Calculated properties

Formula; Symmetry; System; Method; Result
Mn₃Se₄Te₂; P3m1, trigonal; S_Se (site 3 of 4), on 1 of 16 sublattice sites; rVV10; "density of electronic states g(E) within roughly 0.4 eV on either side of the Fermi level 0.625 states/eV per atom; degree of spin polarisation around EF -7.84 %; net spin magnetization integrated over the cell 35.16 Bohr magnetons; largest local spin magnetic moment μ_spin 3.106 Bohr magnetons"
Pd3NiSi4; Pm; neutral Si-on-Pd antisite (site 3 of 3), 32-atom cell; AM05; density of electronic states g(E) within roughly 0.4 eV on either side of the Fermi level 0.308 states/eV per atom
Ti₄Sr₄O₁₁; Pmm2, orthorhombic; -; MS1; "density of electronic states g(E) within roughly 0.4 eV on either side of the Fermi level 0.226 states/eV per atom; degree of spin polarisation around EF 30.16 %; largest local spin magnetic moment μ_spin 0.344 Bohr magnetons"
Ti₃GeN₂; P6₃/mmc, hexagonal; neutral Va_Ti (6-fold site), 48-atom host supercell; PBEsol; density of electronic states g(E) within roughly 0.4 eV on either side of the Fermi level 0.466 states/eV per atom
MgIrGe; P4/nmm; Cu substituting for Ir, 1 in 8; PBEsol; density of electronic states g(E) within roughly 0.4 eV on either side of the Fermi level 0.436 states/eV per atom
Al₂Rh; P6̄2m, hexagonal; Pd_Rh (site 1 of 2), dopant: Pd, 11.1%; optB88-vdW; density of electronic states g(E) within roughly 0.4 eV on either side of the Fermi level 0.281 states/eV per atom
InAg₂AuSc₄; R3̄m, rhombohedral; neutral Va_Ag, 32-atom host supercell; HSE06; density of electronic states g(E) within roughly 0.4 eV on either side of the Fermi level 0.549 states/eV per atom
MnSn₂ (manganese distannide); I4/mcm, tetragonal; Ru_Mn, dopant: Ru, 12.5%; LDA; "density of electronic states g(E) within roughly 0.4 eV on either side of the Fermi level 0.622 states/eV per atom; degree of spin polarisation around EF -22.99 %; net spin magnetization integrated over the cell 14.56 Bohr magnetons; largest local spin magnetic moment μ_spin 2.517 Bohr magnetons"
Sc₅Si₂Sb; Fmmm, orthorhombic; neutral Va_Sc (4-fold site), 32-atom host supercell; HSE06; density of electronic states g(E) within roughly 0.4 eV on either side of the Fermi level 0.786 states/eV per atom
Ta8Pt; Fmmm; Ti substituting for Ta (next to 8 Ta), 1 in 32; r2SCAN+D3(BJ); density of electronic states g(E) within roughly 0.4 eV on either side of the Fermi level 0.874 states/eV per atom
Ti₄HfC₂N₃; I4mm, tetragonal; Zr_Hf, on 1 of 5 sublattice sites; r2SCAN; density of electronic states g(E) within roughly 0.4 eV on either side of the Fermi level 0.312 states/eV per atom
Co₅Rh₃Ru₂; P3m1, trigonal; Ni_Ru (site 2 of 2), dopant: Ni, 25%; HSE06; "density of electronic states g(E) within roughly 0.4 eV on either side of the Fermi level 0.534 states/eV per atom; degree of spin polarisation around EF -19.54 %; net spin magnetization integrated over the cell 27.08 Bohr magnetons; largest local spin magnetic moment μ_spin 2.314 Bohr magnetons"